Simulation summary

Crystal	Symmetry	System	Method	Remark	Result
baddeleyite-type HfO₂	-	W_{Hf}	HSE06	shallow levels aren't counted	most positive stable net charge 2 e
4H-SiC	-	As_{Si}–As_{Si}	HSE06	shallow levels aren't counted	most positive stable net charge 2 e
wurtzite GaN	P6₃mc, hexagonal	v_{N}–Sn_{Ga}	HSE06	shallow levels aren't counted	most positive stable net charge 2 e; lowest stable q 0 e
diamond cubic Si	-	Oᵢ–Cᵢ	HSE06	shallow levels aren't counted	most positive stable net charge 1 e; lowest stable q 0 e